Simulation summary

Pd4Pt7In (space group P-1)
functional: r2SCAN
absolute value of the spin moment μ_S at the Pd site (SOC included): 0.00 Bohr magnetons
absolute value of the spin moment μ_S at the Pt site (SOC included): 0.00 Bohr magnetons
total spin magnetization with SOC: 0.00 μB per formula unit

TiNbAlC (space group P-6m2)
functional: r2SCAN
lightness (L*): 72
a*: 4
colour coordinate b*: -3
CIELAB chroma: 5

Mn2PaSe6 (space group C2/m)
functional: r2SCAN+rVV10
manganese electric field gradient (V_zz): 0.58 ×10²¹ V/m²
asymmetry parameter η of the Mn EFG tensor: 0.61
unsigned quadrupole coupling constant (QCC) of Mn: 4.60 MHz
highest nuclear quadrupole resonance frequency of manganese: 1.30 MHz

CoCm7Cl12 (space group R-3)
functional: r2SCAN+U+rVV10
maximum sphere-projected spin moment: 6.67 Bohr magnetons

PtGa5 (space group P2_1/m)
functional: r2SCAN
density of states at the Fermi level with spin-orbit coupling: 0.26 per eV per atom

C17H22O5S (space group P1)
functional: r2SCAN+rVV10
m* of holes at 2° from the c-axis: 11 m_e
valence-band hole effective mass at an angle of 17° to the reciprocal axis a*: 37 m_e
effective mass of holes in a direction inclined at 13° to [1−10]: 46 m_e

HfNi15Zn4 (space group P4/mmm)
functional: r2SCAN
closest Ni–Ni contact distance: 2.48 Å
Ni–Zn nearest-neighbor distance: 2.48 Å
Hf–Ni nearest-neighbor distance: 2.54 Å

La2ScPd3Al4 (space group P-4m2)
functional: r2SCAN
volume-normalized absorption cross section of a small nanosphere in water (400–700 nm): 25 μm²/μm³
volume-normalized absorption cross section of a small nanosphere in water (700–1350 nm): 5.0 μm²/μm³

Co2ZnIn (space group Pmmm)
functional: r2SCAN
Fermi-level density of states: 0.36 per eV per atom

Sc6PS4 (space group Cmcm)
functional: r2SCAN
number of electrons in occupied 3d states per Sc atom: 2.0
occupied Sc 3d band center relative to the Fermi level: -2.81 eV
number of electrons in occupied 3p states per P atom: 4.1
occupied P 3p band center relative to the Fermi level: -3.63 eV
number of electrons in occupied 3p states per S atom: 4.7
occupied S 3p band center relative to the Fermi level: -5.45 eV

PaNF (space group R-3m)
functional: r2SCAN
magnetization M: 0.0 μ_B/atom

FeCo6Ge (space group P-6m2)
functional: r2SCAN
reflectivity (450 nm): 65 %
reflectivity (550 nm): 64 %
reflectivity (633 nm): 63 %
reflectivity (650 nm): 64 %

LaYCu10 (space group Pmmm)
functional: r2SCAN
imaginary part of the interband dielectric function at 0.5 eV: 98
imaginary part of the interband dielectric function at 0.75 eV: 62
imaginary part of the interband dielectric function at 1 eV: 33
imaginary part of the interband dielectric function at 1.25 eV: 20
imaginary part of the interband dielectric function at 1.5 eV: 13
imaginary part of the interband dielectric function at 2 eV: 8.7

La3Sn2 (space group P4/mbm)
functional: r2SCAN
magnetization M: 0.2 μ_B/atom

Na2ScCrS4 (space group P2/m)
functional: r2SCAN
average Bader charge of Na: 0.86 e
average Bader charge of Sc: 1.88 e
average Bader charge of Cr: 1.44 e
average Bader charge of S: -1.26 e

Pd5Se2 (space group C2/c)
functional: r2SCAN
real relative permittivity (n² − k²) at 633 nm: -3.2
imaginary part of the dielectric function at 633 nm: 14

Ta5WAs2 (space group Immm)
functional: r2SCAN
ρλ figure of merit along the worst transport axis: 24.9 ×10⁻¹⁶ Ω m²

Na2MnH9 (space group P-62m)
functional: r2SCAN
ab-plane effective electron mass: 5.6 m_e
electron effective mass along the c axis: 2.1 m_e

antiperovskite Tm3InN
functional: r2SCAN
unscreened Drude plasma frequency ħω_p: 3.35 eV
energy of the lowest plasmon mode: 0.77 eV
interband transition threshold: 1.17 eV
photon-energy span of the clear window above the plasmon: 0.40 eV
percentage of solar radiation absorbed by an opaque slab: 52 %
T_lum (film thickness 10 nm): 20 %

HfTiGaC (space group P-3m1)
functional: r2SCAN
modulus of elasticity in shear: 112 GPa
Young's modulus (Y): 269 GPa
transverse contraction ratio: 0.20
ρ_calc: 8.55 g/cm³
bulk modulus: 148 GPa
universal anisotropy: 0.05

CsTlHfF6 (space group P312)
functional: r2SCAN shifted to the HSE06 gap
refractive index n (λ → ∞): 1.51
electronic part of the relative permittivity (ε_el): 2.27
refractive index n (λ = 589 nm): 1.52
Δn (long-wavelength limit): 0.022
double refraction for 589 nm light: 0.022
Abbe number V_d: 48

Y2In3NpTe6 (space group C2/m)
functional: r2SCAN+rVV10
mean atomic volume: 34 Å³ per atom

PtZnGa (space group P4/nmm)
functional: r2SCAN
heat of formation: -0.5 eV per atom

DyCoSn2 (space group P-1)
functional: r2SCAN
average Bader charge of Dy: 1.56 e
average Bader charge of Co: -0.66 e
average Bader charge of Sn: -0.45 e

alpha-OsP4 (space group P2_1/c)
functional: r2SCAN
closest P–P contact distance: 2.18 Å
Os–P nearest-neighbor distance: 2.38 Å

PbPtPuO6 (space group P-31c)
functional: HSE06
calculated electronic band gap: 2.9 eV

Ag2ZnF6 (space group P2_1/c)
functional: r2SCAN
ΔE to next VB (same spin): 0.00 eV

CuAu8Zn2 (space group C2/m)
functional: r2SCAN
copper electric field gradient (V_zz): -0.82 ×10²¹ V/m²
asymmetry parameter η of the Cu EFG tensor: 0.35
unsigned quadrupole coupling constant (QCC) of Cu: 4.38 MHz
highest nuclear quadrupole resonance frequency of copper: 2.24 MHz
zinc electric field gradient (V_zz): -1.90 ×10²¹ V/m²
asymmetry parameter η of the Zn EFG tensor: 0.54

Ti6CrRu5 (space group Immm)
functional: r2SCAN
magnetic polarization J: 0.087 T
spin polarization at the Fermi level: -59 %

Rb2BiNpO6 (space group Fm-3m)
functional: r2SCAN shifted to the HSE06 gap + spin-orbit coupling
refractive index n (λ → ∞): 2.35
electronic part of the relative permittivity (ε_el): 5.54
refractive index n (λ = 589 nm): 2.56
threshold energy for direct absorption of 1 per micrometer: 2.69 eV
calculated absorption edge offset above E_g: 0.57 eV
threshold energy for direct absorption of 10 per micrometer: 2.98 eV

BaTa5O8 (space group P4/m)
functional: r2SCAN
T_lum (film thickness 10 nm): 42 %
energy width ΔE of the hyperbolic window: 0.00 eV
interband ε_2 averaged over 800–2500 nm: 3.2

Na6PdAu2 (space group R-3m)
functional: r2SCAN
number of electrons in occupied 4d states per Pd atom: 9.7
occupied Pd 4d band center relative to the Fermi level: -2.01 eV
number of electrons in occupied 5d states per Au atom: 9.9
occupied Au 5d band center relative to the Fermi level: -4.24 eV